First-principles data

Task: estimate the r2SCAN+rVV10 result for niobium disulfide (NbS<sub>2</sub>) in R-3m.
Answer: single-layer thickness (outermost atoms, center to center) 3.05 Å, relaxation strain of the exfoliated layer 0.2 %, interlayer distance in the bulk crystal 6.49 Å and closest atomic contact between neighboring layers 3.43 Å

Task: estimate the DFT-HSE06 result for a vacancy of Ge next to interstitial H in diamond-cubic Ge in Fd-3m (remark: shallow levels aren't counted).
Answer: maximum stable charge 0 e and most negative thermodynamically stable charge state -3 e

Q: What does DFT-HSE06 give for C on O's site next to interstitial Li in monoclinic HfO2 in P21/c (remark: some electrons of Li_i(-1) may be the host's own)?
A: The binding energy of the complex for E<sub>F</sub> at the CBM (isolated defects minus complex) is 0.30 eV.

Task: estimate the DD-RSH-CAM result for a vacancy on the Te sublattice (VTe) in BaGeTeO<sub>6</sub> in P-6c2.
Answer: transition level (-2/-4) above E<sub>v</sub> 5.95 eV and transition level (-2/-4) below E<sub>c</sub> 1.02 eV

Task: estimate the DD-RSH-CAM result for H at an interstitial site (H<sub>i</sub>) in L-antimony(III) oxyfluoride in Pnma.
Answer: transition level (+1/-1) above E<sub>v</sub> 3.47 eV and transition level (+1/-1) below E<sub>c</sub> 1.75 eV

Task: estimate the DFT-HSE06 result for N on the O site (NO) in alpha-bismuth oxide in P2<sub>1</sub>/c (on the 4e position, fractional coordinates 0.28, 0.2, 0.21).
Answer: triple donor level (+3/+2) above E<sub>v</sub> 1.01 eV and triple donor level (+3/+2) below E<sub>c</sub> 2.36 eV

Q: What does DFT-HSE06 give for a (110) slab of tolovkite (IrSbS) (S-terminated, with Ir beneath, from the bulk band edges)?
A: The conduction band minimum below the vacuum level is 3.41 eV.

Task: estimate the DFT-r2SCAN result for a tetragonal Fe2HoGe2(101) slab in I4/mmm (outermost layer Ho, subsurface Fe).
Answer: electron work function 2.71 eV

Task: estimate the r2SCAN+rVV10 result for a random alloy of MgTe0.489Se0.511 in F-43m.
Answer: cell volume per atom 29.4 Å³ per atom

Q: What does DFT-HSE06 give for a complex of a vacancy on the O sublattice and W on the Hf site (VO–WHf) in HZO (HfZrO<sub>4</sub>) in Pc (chemically ordered alloy)?
A: The donor level (+1/0) above E<sub>v</sub> is 3.77 eV, the donor level (+1/0) below E<sub>c</sub> is 1.81 eV, the transition level (0/-2) above E<sub>v</sub> is 4.56 eV and the transition level (0/-2) below E<sub>c</sub> is 1.03 eV.

Task: estimate the DFT-r2SCAN result for MgV<sub>6</sub>O<sub>15</sub>(201) surface in Cm (terminated by a half layer of O, with Mg beneath).
Answer: electron work function 5.40 eV

Task: estimate the DFT-r2SCAN result for Cu<sub>3</sub>Co(PO<sub>4</sub>)<sub>4</sub>(010) surface in Pm (terminated by 0.5 O (out of 2 O), with 2 O, Cu<sub>2</sub>P<sub>2</sub>O<sub>4</sub>, 2 O, 2 O and CuCoP<sub>2</sub>O<sub>4</sub> beneath).
Answer: electron work function 7.79 eV

Q: What does r2SCAN+rVV10 with HSE06 band edges give for As on In's site in InAsS4 in I-4?
A: The double donor level (+2/+1) above E<sub>v</sub> is 0.78 eV, the double donor level (+2/+1) below E<sub>c</sub> is 2.15 eV, the donor level (+1/0) above E<sub>v</sub> is 0.86 eV, the donor level (+1/0) below E<sub>c</sub> is 2.08 eV, the acceptor level (0/-1) above E<sub>v</sub> is 2.39 eV and the acceptor level (0/-1) below E<sub>c</sub> is 0.54 eV.

Task: estimate the DFT-r2SCAN result for SrMg<sub>2</sub>Au(001) surface in Cmcm (Mg-terminated, with SrAu beneath).
Answer: surface energy γ 0.76 J/m^2

Q: What does DFT-HSE06 give for the (01-12) surface of delafossite AgAlO2 in R-3m (ending in O over AgAl, from the bulk band edges)?
A: The ionization potential is 6.19 eV.

Q: What does r2SCAN+rVV10 give for Tl<sub>2</sub>TaCl<sub>6</sub> in C2/m?
A: The magnetic moment per atom is 0.00 Bohr magnetons per atom.